Calculated properties

crystal & symmetry & system & theory & remark & result \\
\hline
Te1 Ti3 & - & (111) slab, thickness ~7 Å, Hf replacing the outermost Ti atoms & HSEsol+SOC & doubtful & calculated E$_{g}$ 0.24 eV \\
Co1 Ni1 Si2 Yb1 & F222, No. 22 & - & MACE-MPA-0 (machine-learned potential) & - & atomic volume 15.0 Å³ per atom \\
Al5 Co4 Si1 & P-1, No. 2 & Ga$_\text{Co}$ defect (12-fold site), substitution level 1/12 & GGA-PBEsol & - & electronic density of states near the Fermi level (within about 0.4 eV) 0.579 states/eV per atom \\
Mn2 Rh3 Sb1 & P-3m1, No. 164 & - & GGA-PBEsol & - & C$_{13}$ 129.0 GPa; C$_{33}$ 333.8 GPa; C$_{44}$ 37.33 GPa; maximum spin magnetic moment on a single atom 3.804 μ_B; Hill-averaged Poisson ratio 0.415; longitudinal acoustic velocity (polycrystalline average) 4.868 km/s \\
Al2 Cu2 Ir1 Ni1 Ti2 & P-4m2, No. 115 & Zn$_\text{Cu}$ defect (site 1 of 2), substitution level 1/8 & GAM & - & electronic density of states near the Fermi level (within about 0.4 eV) 0.557 states/eV per atom \\
Al2 Fe1 Li1 O6 & C2/m, No. 12 & (010) surface plane, thickness t = 16.8 Å & GGA-PBEsol & not the ground state & magnetic moment 0.30 μB/atom \\
Ta$_{4}$AlC$_{3}$ MAX phase & - & - & M11-L & - & electronic density of states near the Fermi level (within about 0.4 eV) 0.319 states/eV per atom \\
Y3Fe7Co2 & C2/m & - & r²SCAN & - & electronic density of states near the Fermi level (within about 0.4 eV) 0.686 states/eV per atom; spin polarization around the Fermi energy -53.55 %; maximum spin magnetic moment on a single atom 2.744 μ_B \\